Simulation summary

IrPd5Te4 (C2) was studied in r2SCAN meta-GGA, where its mass density equals 9.67 g/cc, its atomisation energy per atom equals 3.97 eV/atom and its DOS(EF) equals 0.367 per eV per atom.
YGe2 (021) (Cmcm) was studied in r2SCAN meta-GGA, where its E_surf equals 0.89 J/m².
Within r2SCAN meta-GGA, CaSnTeO6 (P312) is found to have a shear modulus of 55 GPa and a modulus of elasticity of 141 GPa.
PdBe24Zn8Te31 (R3m) was studied in r2SCAN meta-GGA, where its atomic volume equals 23.8 Å³ per atom.
Within r2SCAN meta-GGA, Be36Cu8Pt4H (P1) (NSP calculation) is found to have an atomic volume of 8.9 Å³ per atom.
alpha-diplatinum silicide (001) was studied in r²SCAN+rVV10, where its work function φ equals 5.11 eV. Experiment gives Pt2Si (I4/mmm) a work function of 5.6 eV.
Within r2SCAN meta-GGA, LiLu15Ti7WO40 (P1) is found to have a mass density of 7.08 g/cc, a formation energy ΔEcp relative to the most competing phases of 93 meV per atom and an atomisation energy per atom of 6.96 eV/atom.
Within r2SCAN meta-GGA, Mg3YCa3LiSeS7 (Pm) is found to have an electronic dielectric permittivity εel (r2SCAN meta-GGA) of 4.38.
Within r2SCAN meta-GGA, ZnSc4HfAs6O24 (Cm) is found to have a net magnetization of 0.00 μB/atom.
Within r²SCAN+U, Mg15V2O18 (C2) is found to have a shear modulus of 128 GPa and a modulus of elasticity of 304 GPa.
Within r2SCAN meta-GGA, TiTa2O6 (P42/mnm) is found to have a formation enthalpy of -3.04 eV/atom.
Within RPBE, Al12W (110) (Im-3) is found to have a nitrogen adsorption energy calculated with the RPBE functional of -0.78 eV.